DFT results

decomposition of *CCC to *C2 and *C on O-modified Ru(10-15) (O adatom coverage 14.8 nm⁻²), supercell area of 1.35 nm² by RPBE//rev-vdW-DF2 (remark: not checked against measurements; the surface itself rearranges; the layer rearranges into a higher form than its reference, and a lower one may exist; the search may have missed a lower arrangement of the layer) → reaction energy with each species adsorbed separately 0.13 eV
elementary step AlH(CH3)2* → Al(CH3)2* + H* on NiAl(110) (Al/Ni termination, CH2CHCH2 precoverage 3.2 nm⁻²), supercell area of 0.94 nm² by rev-vdW-DF2 (remark: this method puts whole depositions too far uphill; the layer rearranges into a lower form than its reference) → reaction energy with each species adsorbed separately -0.04 eV